Computed values

| Compound | Space group | Case | Method | Calculated minimum vertical band gap [eV] |
|---|---|---|---|---|
| AgBS2 | - | (001) film, ~9 Å thick, indexed on the ordered crystal's axes, outermost S replaced by Se | HSE12 | 3.035 |
| HgZnSe2 | I-42d | (110) surface, t_film = 10.4 Å | HLE16 | 1.798 |